We ran MACE-MPA-0 (machine-learned potential) on a neutral C vacancy (V(C)) in Nb4GeC2Sb [P-6m2] (32-atom cell, μi = μi(pure element)) and found that its defect formation energy is 1.7 eV.
We ran r2SCAN on a neutral Cu antisite on the Pd site (Cu(Pd)) in MgY3Pd2CuAl2 [Amm2] (36-atom cell, μi = μi(pure element)) and found that its defect formation energy is 1.4 eV.
We ran HSE06 on neutral interstitial Zn (Zn(i)) in ordered Cd0.25Zn0.75S0.625Se0.375 [P3m1] (48-atom cell, μi = μi(pure element)) (remark: doubtful: it includes the strain energy of another functional's geometry) and found that its defect formation energy is 3.4 eV.
We ran LDA on a neutral Mg vacancy (site 2 of 3) in SrMg6In6 [C2/m] (26-atom cell, from the pure elements) (remark: doubtful: it includes the strain energy of another functional's geometry) and found that its defect formation energy is 0.9 eV.